Q: What does HSE06 hybrid DFT give for the (S_Ge–Si_Ge) defect complex in Ge-I (at the measured lattice, charge +1, spin 1/2, about Cs symmetry, nucleus: S with 1 Si at 2.26 Å and 2 Ge at 2.45 Å, part of the defect, 2.97 Å from the atom with the most spin) (remark: the isotropic part lacks core polarization)?
A: The smallest-magnitude principal value of the ³³S hyperfine tensor is 98.2 MHz, the ³³S principal hyperfine coupling constant of intermediate magnitude is 98.5 MHz and the ³³S A-tensor eigenvalue with the largest absolute value is 121 MHz.

Q: What does HSE06 hybrid DFT give for the (S_O–Zr_Hf) defect complex in monoclinic HfO2 (space group P21/c, monoclinic) (charge -1, spin 1/2, on the O site with 3 Hf at a mean 2.08 Å, about C1 symmetry, nucleus: S with 3 Hf at 2.37 to 3.06 Å, 1 Zr at 2.40 Å and 2 O at 2.68 to 2.70 Å, part of the defect, 2.4 Å from the atom with the most spin) (remark: the isotropic part lacks core polarization)?
A: The smallest-magnitude principal value of the ³³S hyperfine tensor is -4.66 MHz, the ³³S principal hyperfine coupling constant of intermediate magnitude is -5.32 MHz and the ³³S A-tensor eigenvalue with the largest absolute value is -5.96 MHz.